DFT results

According to r2SCAN+rVV10, Sc₂Br₃ [C2/m, #12] has an electron effective mass m* of 2.10 m_e.
According to r2SCAN+U, MnTi2O5 [Cmcm] has an electron effective mass m* of 2.70 m_e.
At the DFT (r2SCAN) level, KLuSiS₄ [P2₁, #4] shows an electron effective mass m* of 1.30 m_e.
According to DFT (r2SCAN), BaTcO₄ [I4₁/a, #88] has an electron effective mass m* of 2.40 m_e.
At the DFT (r2SCAN) level, LiCdInO₃ [P2₁/m, #11] shows an electron effective mass m* of 0.30 m_e.
According to DFT (r2SCAN), Mg3CdO4 [Cmmm] has an electron effective mass m* of 0.32 m_e.
At the r2SCAN+rVV10 level, IrF6 [Pnma] shows an electron effective mass m* of 40.00 m_e.
At the DFT (r2SCAN) level, BaMnAsF [P4/nmm, #129] shows an electron effective mass m* of 2.80 m_e.
At the DFT (r2SCAN) level, double perovskite Sr₂EuSbO₆ shows an electron effective mass m* of 15.00 m_e.
According to r2SCAN+rVV10, H₂S [Pbcm, #57] has an electron effective mass m* of 0.65 m_e.
According to r2SCAN+rVV10, GaICl [C2/m] has an electron effective mass m* of 0.77 m_e.
At the DFT (r2SCAN) level, La6Ge2VS14 [P3] shows an electron effective mass m* of 1.20 m_e.